Simulation summary

| crystal | system | method | remark | result |
|---|---|---|---|---|
| electron-impact cracking of TiOBr gas to TiBr⁺ + O + 2e⁻ | - | CCSD(T)//ωB97X-D3(BJ) | not checked against measurements; some of this molecule's thresholds have a large triples correction | 0 K thermochemical limit for the reaction 14.25 eV |
| bare TiN(100) | MoO2Cl2 adsorbed on a full inhibitor layer of hexamethyldisilazane (bound by SiMe3(NHSiMe3) → Si2C6H18N* + ½ H2; 1.7 per nm²), 1.78 nm² cell, gas at 10 Pa | transition-state theory on optB88-vdW//r2SCAN+rVV10 | not checked against measurements; its electronic state is in doubt; with estimated vibrations | log10(equilibrium coverage) of the molecularly adsorbed species at 400 °C, as a fraction of sites and with reactions neglected 0.0 |
| perovskite BaSnO3 | (111) film at 0% biaxial strain, space group Pm-3m, pseudocubic axes a ≤ b ≤ c | PBEsol on r2SCAN+rVV10 geometries | this method missed its lab check | optical relative permittivity parallel to a 4.95; ε∞ along b 4.95; optical-frequency dielectric constant for E ∥ c 4.95 |
| amorphous SiO2 with 2.1 OSiMe3 and 2.1 OH per nm² | C atom (in C2H4O2; bonded to 3 H and C) of reacted acetic acid (turned into C3H7O2 (with CH3 from the slab, on Si)), coverage 0.69 per nm² | HSE06 ΔSCF on r2SCAN+rVV10 geometries | not checked against measurements; one small patch, and a learned potential made the glass; the surface is metastable, as it has a lower form; other products may be lower | C 1s binding energy minus that of C bonded to 3 H and C in gaseous AcOH -1.90 eV |